Calculated properties

| formula | system | functional | remark | result |
|---|---|---|---|---|
| the aqueous cleavage of the Si-O bond of SiH3-OSiH3 (a cluster model of hydrogen silsesquioxane) by HF | 3 further explicit waters, etchant at 1 mol/L, associative path | r2SCAN-D4/SMD//B3LYP-D4 | this method missed its lab check | free energy of the pre-reaction complex with respect to the isolated reactants at 25 °C 30.1 kJ mol⁻¹; G(first intermediate, adduct) − G(separated reactants) at 25 °C 45.7 kJ mol⁻¹; G_rel of intermediate 2 (adduct, 25 °C, reference: reactants at infinite separation) 26.6 kJ mol⁻¹; Gibbs free energy of the product complex relative to the separated reactants at 25 °C 20.7 kJ mol⁻¹ |
| the aqueous cleavage of the Si-Si bond of SiH(SiH3)(OH)-SiH3 (a cluster model of silicon) by HF | 3 further explicit waters, etchant at 1 mol/L, associative path | DLPNO-CCSD(T)/CBS//B3LYP-D4 plus ωB97M-V/SMD solvation | this method missed its lab check | free energy of the pre-reaction complex with respect to the isolated reactants at 25 °C 24.0 kJ mol⁻¹; G(adduct intermediate) − G(separated reactants) at 25 °C 76.1 kJ mol⁻¹; G(TS2) − G(separated reactants) for Si–Si breaking with 2 H transfers at 25 °C 97.1 kJ mol⁻¹; Gibbs free energy of the product complex relative to the separated reactants at 25 °C -91.7 kJ mol⁻¹ |
| oxidative reaction of the HO₂⁻ ion with the Ge–Ge linkage of GeF₃–GeH₃ (a molecular model of germanium) in aqueous medium | 3 further explicit waters, etchant at 1 mol/L, multistep oxidation | ωB97M-V/SMD//B3LYP-D4 | this method missed its lab check | free energy of the pre-reaction complex with respect to the isolated reactants at 25 °C 32.0 kJ mol⁻¹; G(first intermediate, adduct) − G(separated reactants) at 25 °C -45.5 kJ mol⁻¹; G_rel of intermediate 2 (adduct, 25 °C, reference: reactants at infinite separation) -27.3 kJ mol⁻¹; free energy of TS3 with respect to the isolated reactants at 25 °C for Ge–O bond cleavage with 2 hydrogen transfers 4.9 kJ mol⁻¹; relative Gibbs energy of intermediate 3 (adduct, 25 °C, separated reactants = 0) -56.7 kJ mol⁻¹; G_rel of the 4th intermediate (adduct, 25 °C, separated reactants as reference) 12.2 kJ mol⁻¹ |
| oxidative reaction of CH3C(O)OOH with the Si–Si linkage of the silicon model cluster SiH₂(OH)–SiH₂F in aqueous medium | 3 further explicit waters, etchant at 1 mol/L, multistep oxidation | ωB97M-V/C-PCM//B3LYP-D4 | this method missed its lab check | free energy of the pre-reaction complex with respect to the isolated reactants at 25 °C 16.5 kJ mol⁻¹; Gibbs free energy of the intermediate (bond intact) relative to the separated reactants at 25 °C 43.1 kJ mol⁻¹; ΔG(isolated reactants → TS2) at 25 °C (Si-O forms while Si-Si and O-O break in TS2) 75.2 kJ mol⁻¹; Gibbs free energy of the product complex relative to the separated reactants at 25 °C -557.2 kJ mol⁻¹ |
| breaking of the Si-N bond in a cluster model of SiCN, Si(NH₂)₃-N(CH₃)₂, by HF with H₃O⁺ participation in the aqueous phase | 3 further explicit waters, etchant at 1 mol/L, its parts already together, associative path | ωB97M-V/C-PCM//B3LYP-D4 | this method missed its lab check | free energy of the pre-reaction complex with respect to the isolated reactants at 25 °C -60.3 kJ mol⁻¹; relative Gibbs energy of TS1 (Si-F formation, 25 °C, separated reactants taken as zero) -52.1 kJ mol⁻¹; G(adduct intermediate) − G(separated reactants) at 25 °C -138.2 kJ mol⁻¹; Gibbs free energy of TS2 (Si–N bond cleavage) relative to the separated reactants at 25 °C -100.8 kJ mol⁻¹; Gibbs free energy of the product complex relative to the separated reactants at 25 °C -227.0 kJ mol⁻¹ |
| Si–C bond-breaking reaction between H2O and the organosilicate low-k model compound SiF₃-CH₃ in the aqueous phase | 1 further explicit water, in pure water, associative path | ωB97M-V/C-PCM//B3LYP-D4 | this method missed its lab check | free energy of the pre-reaction complex with respect to the isolated reactants at 25 °C 23.3 kJ mol⁻¹; Gibbs energy of the first transition state relative to the separated reactants (2 Si-O bonds form, 25 °C) 66.7 kJ/mol; G(adduct intermediate) − G(separated reactants) at 25 °C 65.7 kJ mol⁻¹; ΔG_TS2 relative to the free reactants (Si-C breaking with H transfer, T = 25 °C) 184.9 kJ mol⁻¹; Gibbs free energy of the product complex relative to the separated reactants at 25 °C -65.6 kJ mol⁻¹ |
| aqueous cleavage of the Si-O bond of Si(OH)2-O in the ring Si(OH)2O(SiH2O)2 (a cluster model of strained SiO2) by water | 3 further explicit waters, in pure water, associative path | ωB97M-V/SMD//B3LYP-D4 | this method missed its lab check | free energy of the pre-reaction complex with respect to the isolated reactants at 25 °C 14.1 kJ mol⁻¹; relative Gibbs energy of TS1 (Si-O formation, 25 °C, separated reactants taken as zero) 47.1 kJ mol⁻¹; G(first intermediate, adduct) − G(separated reactants) at 25 °C 45.3 kJ mol⁻¹; G_rel of intermediate 2 (adduct, 25 °C, reference: reactants at infinite separation) 82.4 kJ mol⁻¹; Gibbs free energy of the product complex relative to the separated reactants at 25 °C 8.8 kJ mol⁻¹ |
| the aqueous cleavage of the Si-O bond of Si(CH3)(OH)2-OSiH3 (a cluster model of a low-k organosilicate) by HF with acetic acid | 3 further explicit waters, etchant at 1 mol/L, its parts already together, associative path | PBE0-D3(BJ)/SMD//B3LYP-D4 | this method missed its lab check | free energy of the pre-reaction complex with respect to the isolated reactants at 25 °C 10.6 kJ mol⁻¹; relative Gibbs energy of TS1 (Si-F formation, 25 °C, separated reactants taken as zero) 59.0 kJ mol⁻¹; G(first intermediate, adduct) − G(separated reactants) at 25 °C 51.3 kJ mol⁻¹; G_rel of intermediate 2 (adduct, 25 °C, reference: reactants at infinite separation) 34.6 kJ mol⁻¹; free energy of TS3 with respect to the isolated reactants at 25 °C for Si–O bond cleavage with 2 hydrogen transfers 52.3 kJ mol⁻¹; Gibbs free energy of the product complex relative to the separated reactants at 25 °C 5.2 kJ mol⁻¹ |
| the aqueous cleavage of the Ga-P bond of Ga(OH)2(H2O)-PH2 (a cluster model of GaP) by HF | 1 further explicit water, etchant at 1 mol/L, a path on which the metal first binds the new group | r2SCAN-D4/SMD//B3LYP-D4 | this method missed its lab check; includes the metal's uptake of water; the metal may hold too few waters | free energy of the pre-reaction complex with respect to the isolated reactants at 25 °C -18.0 kJ mol⁻¹; ΔG(separated reactants → TS1) for Ga-F formation with 2 H transfers at 25 °C 12.9 kJ mol⁻¹; free energy of intermediate 1 (bond not yet cleaved, new ligand other than water bound to the metal) at 25 °C with respect to the separated reactants -33.6 kJ mol⁻¹; G(TS2, 3 H transfers) − G(separated reactants) at 25 °C 20.3 kJ mol⁻¹; Gibbs free energy of the second intermediate (bond intact, new non-water ligand on the metal) relative to the separated reactants at 25 °C -9.3 kJ mol⁻¹; Gibbs free energy of the product complex relative to the separated reactants at 25 °C -23.9 kJ mol⁻¹ |
| oxidation of the Ge–Sn bond in the GeSn cluster model GeF₃-SnH₃ by HO₂⁻ in water | 3 further explicit waters, etchant at 1 mol/L | ωB97M-V/SMD//B3LYP-D4 | this method missed its lab check | free energy of the pre-reaction complex with respect to the isolated reactants at 25 °C 55.2 kJ mol⁻¹; Gibbs free energy of the product complex relative to the separated reactants at 25 °C -415.3 kJ mol⁻¹ |
| F⁻-induced Si–N bond scission in the SiBN model cluster Si(NH₂)₃-NHBH₂ in water | 3 further explicit waters, etchant at 1 mol/L, associative path | ωB97M-V/SMD//B3LYP-D4 | this method missed its lab check | free energy of the pre-reaction complex with respect to the isolated reactants at 25 °C 26.0 kJ mol⁻¹; relative Gibbs energy of TS1 (Si-F formation, 25 °C, separated reactants taken as zero) 68.4 kJ mol⁻¹; G(adduct intermediate) − G(separated reactants) at 25 °C 40.5 kJ mol⁻¹; ΔG(separated reactants → TS2) for Si–N bond cleavage with transfer of hydrogen at 25 °C 114.9 kJ mol⁻¹; Gibbs free energy of the product complex relative to the separated reactants at 25 °C -12.7 kJ mol⁻¹ |
| the aqueous cleavage of the Al-O bond of Al(OH)2(H2O)-OSi(OH)3 (a cluster model of a silicate of Al) by HBr | 3 further explicit waters, etchant at 1 mol/L, its parts already together, a path on which the metal first binds the new group | PBE0-D3(BJ)/SMD//B3LYP-D4 | this method missed its lab check; includes the metal's uptake of water; the metal may hold too few waters; forms with a further bridge, which can be much lower, were left out | free energy of the pre-reaction complex with respect to the isolated reactants at 25 °C -31.6 kJ mol⁻¹; ΔG(separated reactants → TS1) for Al-Br formation with 3 H transfers at 25 °C 7.6 kJ mol⁻¹; G(intermediate) − G(separated reactants) at 25 °C (bond intact, new non-aqua ligand on the metal) 12.3 kJ mol⁻¹; Gibbs free energy of TS2 (Al–O bond cleavage) relative to the separated reactants at 25 °C 27.3 kJ mol⁻¹; Gibbs free energy of the product complex relative to the separated reactants at 25 °C -1.2 kJ mol⁻¹ |
| aqueous cleavage of the Si-Si bond of SiH3-SiH3 (a cluster model of silicon) by F⁻ with NH4⁺ | 3 further explicit waters, etchant at 1 mol/L, its parts already together, associative path | DLPNO-CCSD(T)/CBS//B3LYP-D4 plus ωB97M-V/SMD solvation | this method missed its lab check | free energy of the pre-reaction complex with respect to the isolated reactants at 25 °C 32.6 kJ mol⁻¹; relative Gibbs energy of TS1 (Si-F formation, 25 °C, separated reactants taken as zero) 76.8 kJ mol⁻¹; G(first intermediate, adduct) − G(separated reactants) at 25 °C 67.8 kJ mol⁻¹; Gibbs free energy of the second intermediate (bond cleaved, new group on the central atom) relative to the separated reactants at 25 °C 96.4 kJ mol⁻¹; G_rel of intermediate 3 (bond cleaved, new substituent on the central atom, 25 °C, zero at isolated reactants) 97.2 kJ mol⁻¹; relative Gibbs energy of TS4 (hydrogen transfer, 25 °C, separated reactants taken as zero) 100.3 kJ mol⁻¹ |
| aqueous cleavage of the Ge-F bond of [GeF5-F]²⁻ by acid hydrolysis with H3O⁺ | 3 further explicit waters, etchant at 1 mol/L, dissociative path | ωB97M-V/SMD//B3LYP-D4 | this method missed its lab check | free energy of the pre-reaction complex with respect to the isolated reactants at 25 °C 2.8 kJ mol⁻¹; Gibbs energy of the first transition state relative to the separated reactants (Ge-F breaks and H transfer, 25 °C) 64.5 kJ/mol; free-energy change at 25 °C from the separated reactants to the intermediate with the bond broken and the site left vacant 61.4 kJ mol⁻¹; G_rel(TS2) at 25 °C (Ge–O bond making, isolated reactants = 0) 67.3 kJ mol⁻¹; Gibbs free energy of the product complex relative to the separated reactants at 25 °C 12.6 kJ mol⁻¹ |
| Si-Si cleavage reaction between F⁻(aq) and the Si(OH)₃-SiH₃ cluster model of silicon | 3 further explicit waters, etchant at 1 mol/L, associative path | ωB97M-V/SMD//B3LYP-D4 | this method missed its lab check | free energy of the pre-reaction complex with respect to the isolated reactants at 25 °C 13.2 kJ mol⁻¹; relative Gibbs energy of TS1 (Si-F formation, 25 °C, separated reactants taken as zero) 40.2 kJ mol⁻¹; G(first intermediate, adduct) − G(separated reactants) at 25 °C 27.3 kJ mol⁻¹; free energy of the Si–Si cleavage transition state TS2 at 25 °C relative to the reactants at infinite separation 46.8 kJ mol⁻¹; Gibbs free energy of the second intermediate (bond cleaved, new group on the central atom) relative to the separated reactants at 25 °C 19.0 kJ mol⁻¹; ΔG(TS3, H transfer) vs. separated reactants at 25 °C 22.2 kJ mol⁻¹ |
| aqueous oxidation of the Si-Si bond of SiH(OH)-SiH2 in the ring SiH(OH)(SiH2)3 (a cluster model of amorphous silicon) by HO2⁻ | 3 further explicit waters, etchant at 1 mol/L, multistep oxidation | PBE0-D3(BJ)/SMD//B3LYP-D4 | this method missed its lab check | free energy of the pre-reaction complex with respect to the isolated reactants at 25 °C -14.1 kJ mol⁻¹; relative Gibbs energy of TS1 (Si-O formation, 25 °C, separated reactants taken as zero) 16.6 kJ mol⁻¹; G(adduct intermediate) − G(separated reactants) at 25 °C -12.0 kJ mol⁻¹; free energy of the second transition state (Si–O bond forming, Si–Si and O–O bonds breaking, hydrogen transfer) with respect to the isolated reactants at 25 °C -9.8 kJ mol⁻¹; Gibbs free energy of the product complex relative to the separated reactants at 25 °C -549.9 kJ mol⁻¹ |